Compound	Space group	Theory	Volume [A^3/atom]
Ca3 Hg2 P4	C2/m, no. 12	GGA-PBEsol	21.4
ordered SnCd0.25Hg0.75Se2	R3m, no. 160	BEEF-vdW	34.9